compound  space group  system  method  remark  isotropic component of the ¹H hyperfine tensor [MHz]  T(¹H) (A∥ = A_iso + 2T) [MHz]  local spin population from Voronoi analysis [electrons]
wurtzite GaN  P63mc  Li on Ga's site next to interstitial H, charge +1, spin 1, about Cs symmetry, nucleus: H with 1 N at 1.02 Å, part of the defect, 2.79 Å from the atom with the most spin  DD-PBE0 on HSE06 geometries  -  0.59  1.40  0.005
B1 N1  F4̄3m  H in an interstitial position paired with H in an interstitial position, charge +1, spin 1/2, about C3v symmetry, nucleus: H with 1 N at 0.98 Å and 1 B at 1.42 Å, part of the defect, 2.73 Å from the atom with the most spin  PBEsol on HSE06 geometries  this charge is never the stable one  -4.74  11.0  0.018